First-principles data

* SiMe2(NMe2)2 adsorbed on bare Cu(100), coverage 0.99 per nm², intact: r2SCAN+rVV10 minimum N-Cu distance between adsorbate N and surface Cu 2.25 angstrom, largest Si-N bond length change upon adsorption 0.061 angstrom, largest C-N bond length change upon adsorption 0.036 angstrom, largest Si-C bond length change upon adsorption -0.017 angstrom